First-principles data

| compound | symmetry | method | volumetric swelling on lithium uptake [%] | average lithium insertion voltage [V] | E_hull of the Li-filled phase (that phase excluded from the hull) [meV per atom] | number of Li atoms inserted per formula unit | average binding energy of interstitial Li [eV] |
|---|---|---|---|---|---|---|---|
| K3O8V3 | No. 164 | r²SCAN+U | 2.7 | 1.17 | 58 | 1 | 1.17 |